Calculated properties

bare NiAl(110) versus methylated amorphous SiO2 (a model of SiOCH), with 2.8 Si-CH3 and 1.4 OH per nm², initial uptake of tricarbonyl(2,3-dimethylbutadiene)ruthenium with no inhibitor, gas-phase precursor at a pressure of 10 Pa by transition-state theory on optB88-vdW//r2SCAN+rVV10 (no better than guessing on published processes) (remark: r2SCAN+rVV10 missed its lab check on sticking probabilities; first steps on ideal surfaces, not a film's selectivity; one patch of a glass that a learned potential made; the slab may have a lower form; this approach missed its lab check on selectivity; uptake on NiAl(110) may be too high; uptake on SiOCH may be too low) => log10 of the uptake rate on NiAl(110) over that on SiOCH (150 °C) 10.5